When the band of the O-H stretch of weakly hydrogen-bonded OH bonded to Hf and Si (one mode per cell) at the reacting site after the step (O)2HfCl2* + H2O → (O)2HfCl(OH)* + HCl (earlier: HfCl4 binds at O-H and loses Cl as HCl, then the grafted group loses Cl as HCl to another O-H) on amorphous SiO₂ with 4.1 OH/nm² (cell area 1.5 nm²) is calculated with PBEsol (remark: not checked against measurements; one small patch, and a learned potential made the glass; the product may have lower forms), the out-of-plane IR intensity per cell is 47 km/mol.

When the band of the bend of GeH bonded to three Si (2 modes per cell) at the reacting site before the step Cl* + H* → HCl(g) (at two neighbouring top atoms (Ge-Cl and Ge-H)) on otherwise H-saturated Si(111) surface (cell area 1.2 nm²) is calculated with PBEsol, the harmonic vibrational frequency (intensity-weighted average) is 546 cm^-1.

We ran r2SCAN+rVV10 on polar orthorhombic (Pca21) ZrO2 (clamped to the polar phase's (011) plane at +1% biaxial strain, in its own lowest orientation) and found that its effective coordination number around Zr is 6.7, its average first-shell bond length of Zr is 2.151 Å, its effective coordination number around O is 3.4 and its average first-shell bond length of O is 2.150 Å.

When an O atom (neighbours Ga at 1.88 Å (which has 3 O), Ga at 1.91 Å (5 O), In at 2.03 Å (6 O); 3.67 Å from the defect) at an O vacancy holding one H (charge -1; as H on metal; the missing O was bonded to 3 Ga; nearest metals Ga at 1.4 Å, Ga at 1.9 Å, Ga at 2.0 Å, Ga at 3.2 Å and Ga at 3.5 Å) in amorphous In-Ga oxide (In:Ga = 1:5) is calculated with LAK on r2SCAN geometries (remark: such values missed their lab check; a learned potential made the glass; metals trap two of the electrons, and in HSE06 such forms are almost never as stable as charge +1), the NQCC C_Q for ¹⁷O is 4.50 MHz and the electric field gradient asymmetry parameter is 0.79.

When an In atom (bonded to 6 O; 3.78 Å from the defect) at an O vacancy holding two H (charge 0; as two H on metals; the missing O was bonded to 2 In and 2 Zn; nearest metals Zn at 1.9 Å, In at 2.4 Å, Zn at 2.6 Å, In at 2.8 Å and Zn at 3.0 Å) in amorphous In-Zn-O with In:Zn = 1:2 is calculated with HSE06 on r2SCAN geometries (remark: such values missed their lab check, which had only other elements; a learned potential made the glass), the quadrupole coupling constant C_Q of ¹¹⁵In is -184 MHz.

We ran RPBE//rev-vdW-DF2 on NiCp(NO) adsorbed on Al/Ni-terminated NiAl(110) precovered with 12.8 Al per nm² (surface cell area 0.94 nm²) (remark: the same calculation in rev-vdW-DF2 missed its lab check on clean surfaces; the surface itself rearranges; it binds differently on the clean surface) and found that its coverage-induced change in adsorption energy from the clean surface (positive if weaker) is -1.20 eV.

We ran r2SCAN+rVV10 on the reaction Ta-O + H2S → Ta-SH + H-O of one molecule with one Ta-O bond in amorphous Ta2O5 (at one 1.87 Å bond picked as typical, with the attacked Ta bonded to 6 O, and the leaving O to 2 Ta at an angle of 135° to the bond, in the product) (remark: a learned potential made the glass; other bonds change too; the molecule splits at another bond first; the attacked bond doesn't fully break) and found that its q_Bader(attacked Ta) is 2.91 e, its Bader charge on the leaving O atom is -1.30 e, its Bader charge on the S atom of the molecule is -0.42 e and its Bader charge of the transferred hydrogen is 0.66 e.

When a Si antisite on the Hf site complexed with a Si antisite on the Hf site in HfSiO₄ (I4₁/amd) (charge +2, spin 1, about C1 symmetry, nucleus: Si with 4 O at 1.60 to 1.68 Å, part of the defect, 3.99 Å from the atom with the most spin) is calculated with PBEsol on HSE06 geometries (remark: the isotropic part lacks core polarization), the isotropic HFCC of ²⁹Si is 0.17 MHz and the ²⁹Si anisotropic hyperfine parameter b (with A∥ = a + 2b) is -0.15 MHz.

We ran HSE06 on a substitutional vanadium impurity at the Al site in ordered In₀.₅Al₀.₅P (P4̄m2) and found that its shortest V–P separation, defect charge 0 is 2.41 Å, its vanadium displacement from the lattice site in the 0 charge state is 0.01 Å, its shortest V–P separation, defect charge -1 is 2.45 Å and its vanadium displacement from the lattice site in the -1 charge state is 0.14 Å.

We ran HSE06 on interstitial Pd in α-quartz GeO2 (P3121) (remark: a lower state may be missing; less sure for a partly filled d or f shell; the host's gap may be too narrow; this method missed its lab check) and found that its transition level ε(3+/2+) measured from the VBM is 0.73 eV, its transition level ε(3+/2+) measured down from the CBM is 4.86 eV, its transition level ε(2+/+) measured from the VBM is 1.50 eV, its transition level ε(2+/+) measured down from the CBM is 4.09 eV, its transition level ε(+/0) measured from the VBM is 4.22 eV and its transition level ε(+/0) measured down from the CBM is 1.36 eV.

When Sr-doped antipolar orthorhombic Pbca ZrO₂ with 6.25% Sr on the cation sites and 3.12% charge-compensating O vacancies on the O sites (lattice-matched to the polar phase's (111) plane under +2% biaxial strain, own minimum-energy orientation, cation disorder from a single Zr₃₀Sr₂O₆₂ SQS) is calculated with HSE06 on r2SCAN+rVV10 geometries (remark: not checked against measurements), the total energy referenced to the monoclinic film is -16.9 meV per formula unit.

We ran harmonic transition-state theory on optB88-vdW//rev-vdW-DF2 on the surface reaction CH₂C(O)CHC(CH)O_ads → CH₂CCHC(CH)O_ads + O_ads on RuAl(110), Al/Ru termination (remark: the same calculation in rev-vdW-DF2 missed its lab check on barriers) and found that its log10 of the forward rate coefficient in s⁻¹ at 200 °C is 4.3, its log10 of the forward rate coefficient in s⁻¹ at 300 °C is 5.8, its log10 of the forward rate coefficient in s⁻¹ at 400 °C is 6.9 and its log10 of the reverse rate constant in s⁻¹ at 300 °C, per site at unit coverages is 1.8.

We ran RPBE//rev-vdW-DF2 on the Al(CH₃)₂Cl* → Al(CH₃)₂* + Cl* step on an Al₃Sc(111) slab with Al/Sc termination and 2.5 acac per nm² already adsorbed (2.03 nm² cell, acac: acetylacetonate) (remark: the barrier may be too high, as the path starts above the reactants' lowest state) and found that its activation energy (Ea) relative to the adsorbed reactant state is 0.20 eV and its transition-state energy referenced to the vapour-phase reactant is -0.60 eV.

We ran RPBE on rescaled r2SCAN geometries on a free-standing 4.71 nm thick (010) film of ZrSi2 (Cmcm) (31 atomic layers, both faces Si-terminated and cut 2.14 Å above the next Zr layer) and found that its N(EF) is 0.311 states/(eV atom).

We ran r2SCAN on a substitutional Ti impurity at the Hf site complexed with a substitutional Ga impurity at the Hf site in ordered Hf₀.₅Zr₀.₅O₂ (Pc) (ordered alloy, lowest-energy configuration for each charge state) (remark: not checked against measurements) and found that its trace of the relaxation volume tensor for q = -1, EF at the VBM is -2.4 Å³, its defect relaxation volume in charge state -1 at EF = E_CBM is -4.5 Å³, its linear strain dependence of the formation energy under in-plane biaxial tension on (001), defect charge -1, Fermi level pinned at the valence band edge is 24 meV/% and its formation energy strain slope, uniaxial tension ∥ [100], q = -1, EF − E_VBM = 0 is -16 meV/%.

When CoSi (P2₁3) (B20 structure, tension along [100], transverse stresses relaxed) is calculated with RPBE (remark: the same calculation in r2SCAN missed its lab check), the ideal tensile strength σ_ideal at the first Cauchy stress maximum is 21.3 GPa.